DFT results

According to HSE06 on r²SCAN geometries, a Ga atom (neighbours O at 1.80, 1.82 and 1.84 Å; H at 1.63 Å; nearest metal Zn at 2.93 Å; 1.58 Å from the defect) at an O vacancy holding one H (charge -1; as H on metal; the missing O was bonded to 1 In and 2 Ga; nearest metals Ga at 1.6 Å, In at 2.1 Å, Ga at 2.5 Å, Zn at 3.4 Å and In at 3.5 Å) in reduced-density amorphous InGaZnO4 (ρ = 5.53 g cm⁻³) (remark: such values missed their lab check; a learned potential made the glass; metals trap two of the electrons, and in HSE06 such forms are almost never as stable as charge +1; includes a lasting rearrangement of the glass) has a NQCC C_Q for Ga-71 of -16.6 MHz and an electric field gradient asymmetry parameter of 0.81.